* CsMnVCl6 (space group P312), neutral Cu interstitial, simulation box of 27 atoms: r2SCAN largest displacement of a host atom 0.435 angstrom
* TiCoPtGa, (100) thin film, thickness of about 10 Å, with substitution of the outermost Ga by In: PBEsol WF 4.33 eV
* Hf3Rh2NiInAl2 (space group Cm): r2SCAN unit cell dimension a 7.349 angstrom, cell parameter along the b axis 12.64 angstrom, cell length c 3.271 angstrom
* stannite AZTS, Cd replacing Ag, 1 out of 8: vdW-DF2 (remark: doubtful: it includes the strain energy of another functional's geometry) ΔE_sub -0.75 eV
* In2Al5GaB2P10 (space group Cm): PET-OMat-S (machine-learned potential) K_0 81 GPa
* IrIn2BiO8 (space group Cmmm), (010) surface, 6.9 Å film: r2SCAN (remark: not the ground state) magnetic moment 0.17 μ_B/atom
* CuGe2As3 (space group Cc), (010) surface plane, thickness t = 11.9 Å: HSEsol electron affinity χ 4.69 eV
* Ba2ZrFeO6 (space group I4/mmm), neutral Ba-site vacancy, 30-atom simulation cell, with respect to the elemental phases: PBEsol ΔE_f 7.00 eV
* HfPt5Al (space group P4/mmm), neutral Pt-on-Hf antisite, 28-atom cell: PBEsol density of states within about 0.4 eV of the Fermi energy 0.560 states/eV per atom
* V3B2 (space group P4/mbm), (101) surface plane, thickness t = 7.9 Å: HSE06 WF 3.84 eV
* potassium fluorogermanate (space group Fm-3m), (111) surface plane, thickness t = 14.2 Å: HSE06 calculated bandgap energy 8.70 eV
* SiSn (space group P1), Sb substituting for Sn (next to 2 Si and 2 Sn), 1 in 16: optB88-vdW density of states within about 0.4 eV of the Fermi energy 0.184 states/eV per atom